{"formula": "gaseous Rh(CO)(PF3)", "case": "name: carbonyl(trifluorophosphine)rhodium", "xc": "binary-encounter-Bethe (BEB) theory on Hartree-Fock orbitals with an ωB97M-V threshold", "remark": "not checked against measurements; its ionization threshold is unsure; Hartree-Fock's electronic state may differ from DFT's", "electron-impact ionization rate coefficient (Maxwellian electrons, kT = 2 eV) [m³/s]": 3.6e-16, "electron-impact ionization rate coefficient (Maxwellian electrons, kT = 3 eV) [m³/s]": 2.5e-15, "electron-impact ionization rate coefficient (Maxwellian electrons, kT = 5 eV) [m³/s]": 1.5e-14, "electron-impact ionization rate coefficient (Maxwellian electrons, kT = 10 eV) [m³/s]": 7.7e-14}
{"formula": "gaseous HfCl3(OSiH3)", "case": "name: trichloro(siloxo)hafnium", "xc": "binary-encounter-Bethe (BEB) theory on Hartree-Fock orbitals with an ωB97M-V threshold", "remark": "not checked against measurements; Hartree-Fock's electronic state may differ from DFT's", "electron-impact ionization rate coefficient (Maxwellian electrons, kT = 2 eV) [m³/s]": 1.9e-16, "electron-impact ionization rate coefficient (Maxwellian electrons, kT = 3 eV) [m³/s]": 2.3e-15, "electron-impact ionization rate coefficient (Maxwellian electrons, kT = 5 eV) [m³/s]": 1.9e-14, "electron-impact ionization rate coefficient (Maxwellian electrons, kT = 10 eV) [m³/s]": 1.1e-13}
{"formula": "gaseous MgClI", "case": "name: chloroiodomagnesium", "xc": "binary-encounter-Bethe (BEB) theory on Hartree-Fock orbitals with an ωB97M-V threshold", "remark": "not checked against measurements", "electron-impact ionization rate coefficient (Maxwellian electrons, kT = 2 eV) [m³/s]": 5.1e-16, "electron-impact ionization rate coefficient (Maxwellian electrons, kT = 3 eV) [m³/s]": 3.9e-15, "electron-impact ionization rate coefficient (Maxwellian electrons, kT = 5 eV) [m³/s]": 2.3e-14, "electron-impact ionization rate coefficient (Maxwellian electrons, kT = 10 eV) [m³/s]": 1e-13}
{"formula": "gaseous Mg(NH2)2", "case": "name: diamidomagnesium", "xc": "binary-encounter-Bethe (BEB) theory on Hartree-Fock orbitals with an ωB97M-V threshold", "remark": "not checked against measurements", "electron-impact ionization rate coefficient (Maxwellian electrons, kT = 2 eV) [m³/s]": 5.1e-16, "electron-impact ionization rate coefficient (Maxwellian electrons, kT = 3 eV) [m³/s]": 3.1e-15, "electron-impact ionization rate coefficient (Maxwellian electrons, kT = 5 eV) [m³/s]": 1.6e-14, "electron-impact ionization rate coefficient (Maxwellian electrons, kT = 10 eV) [m³/s]": 7e-14}
{"formula": "gaseous SiCl(NH3)", "case": "name: amminechlorosilicon", "xc": "binary-encounter-Bethe (BEB) theory on Hartree-Fock orbitals with an ωB97M-V threshold", "remark": "not checked against measurements", "electron-impact ionization rate coefficient (Maxwellian electrons, kT = 2 eV) [m³/s]": 1.6e-15, "electron-impact ionization rate coefficient (Maxwellian electrons, kT = 3 eV) [m³/s]": 7.1e-15, "electron-impact ionization rate coefficient (Maxwellian electrons, kT = 5 eV) [m³/s]": 2.8e-14, "electron-impact ionization rate coefficient (Maxwellian electrons, kT = 10 eV) [m³/s]": 1e-13}
{"formula": "gaseous MoO2(NH2)2", "case": "name: diamidodioxomolybdenum", "xc": "binary-encounter-Bethe (BEB) theory on Hartree-Fock orbitals with an ωB97M-V threshold", "remark": "not checked against measurements; Hartree-Fock's electronic state may differ from DFT's", "electron-impact ionization rate coefficient (Maxwellian electrons, kT = 2 eV) [m³/s]": 1.6e-16, "electron-impact ionization rate coefficient (Maxwellian electrons, kT = 3 eV) [m³/s]": 1.5e-15, "electron-impact ionization rate coefficient (Maxwellian electrons, kT = 5 eV) [m³/s]": 1.1e-14, "electron-impact ionization rate coefficient (Maxwellian electrons, kT = 10 eV) [m³/s]": 6.5e-14}
{"formula": "gaseous Mo(C2H4)", "case": "name: (ethylene)molybdenum", "xc": "binary-encounter-Bethe (BEB) theory on Hartree-Fock orbitals with an ωB97M-V threshold", "remark": "not checked against measurements; Hartree-Fock's electronic state may differ from DFT's", "electron-impact ionization rate coefficient (Maxwellian electrons, kT = 2 eV) [m³/s]": 1.3e-15, "electron-impact ionization rate coefficient (Maxwellian electrons, kT = 3 eV) [m³/s]": 6.5e-15, "electron-impact ionization rate coefficient (Maxwellian electrons, kT = 5 eV) [m³/s]": 2.9e-14, "electron-impact ionization rate coefficient (Maxwellian electrons, kT = 10 eV) [m³/s]": 1.1e-13}
{"formula": "gaseous InCl2(dmp)", "case": "name: dichloro(3-dimethylaminopropyl)indium", "xc": "binary-encounter-Bethe (BEB) theory on Hartree-Fock orbitals with an ωB97M-V threshold", "remark": "not checked against measurements", "electron-impact ionization rate coefficient (Maxwellian electrons, kT = 2 eV) [m³/s]": 4.6e-16, "electron-impact ionization rate coefficient (Maxwellian electrons, kT = 3 eV) [m³/s]": 4.1e-15, "electron-impact ionization rate coefficient (Maxwellian electrons, kT = 5 eV) [m³/s]": 2.9e-14, "electron-impact ionization rate coefficient (Maxwellian electrons, kT = 10 eV) [m³/s]": 1.6e-13}
{"formula": "gaseous N2F4", "case": "name: tetrafluorohydrazine", "xc": "binary-encounter-Bethe (BEB) theory on Hartree-Fock orbitals with an ωB97M-V threshold", "remark": "not checked against measurements", "electron-impact ionization rate coefficient (Maxwellian electrons, kT = 2 eV) [m³/s]": 1.6e-17, "electron-impact ionization rate coefficient (Maxwellian electrons, kT = 3 eV) [m³/s]": 2.2e-16, "electron-impact ionization rate coefficient (Maxwellian electrons, kT = 5 eV) [m³/s]": 2.5e-15, "electron-impact ionization rate coefficient (Maxwellian electrons, kT = 10 eV) [m³/s]": 2.3e-14}
{"formula": "gaseous TiMe", "case": "name: methyltitanium", "xc": "binary-encounter-Bethe (BEB) theory on Hartree-Fock orbitals with an ωB97M-V threshold", "remark": "not checked against measurements; Hartree-Fock's electronic state may differ from DFT's", "electron-impact ionization rate coefficient (Maxwellian electrons, kT = 2 eV) [m³/s]": 1.5e-15, "electron-impact ionization rate coefficient (Maxwellian electrons, kT = 3 eV) [m³/s]": 6.2e-15, "electron-impact ionization rate coefficient (Maxwellian electrons, kT = 5 eV) [m³/s]": 2.4e-14, "electron-impact ionization rate coefficient (Maxwellian electrons, kT = 10 eV) [m³/s]": 8.2e-14}
{"formula": "gaseous [TaF5]2", "case": "name: tantalum pentafluoride dimer", "xc": "binary-encounter-Bethe (BEB) theory on Hartree-Fock orbitals with an ωB97M-V threshold", "remark": "not checked against measurements; its ionization threshold is unsure; Hartree-Fock's electronic state may differ from DFT's", "electron-impact ionization rate coefficient (Maxwellian electrons, kT = 2 eV) [m³/s]": 1.3e-17, "electron-impact ionization rate coefficient (Maxwellian electrons, kT = 3 eV) [m³/s]": 2.9e-16, "electron-impact ionization rate coefficient (Maxwellian electrons, kT = 5 eV) [m³/s]": 4.6e-15, "electron-impact ionization rate coefficient (Maxwellian electrons, kT = 10 eV) [m³/s]": 4.7e-14}
{"formula": "gaseous Hf(OiPr)", "case": "name: isopropoxohafnium", "xc": "binary-encounter-Bethe (BEB) theory on Hartree-Fock orbitals with an ωB97M-V threshold", "remark": "not checked against measurements; its ionization threshold is unsure; Hartree-Fock's electronic state may differ from DFT's", "electron-impact ionization rate coefficient (Maxwellian electrons, kT = 2 eV) [m³/s]": 2.6e-15, "electron-impact ionization rate coefficient (Maxwellian electrons, kT = 3 eV) [m³/s]": 1.1e-14, "electron-impact ionization rate coefficient (Maxwellian electrons, kT = 5 eV) [m³/s]": 4e-14, "electron-impact ionization rate coefficient (Maxwellian electrons, kT = 10 eV) [m³/s]": 1.4e-13}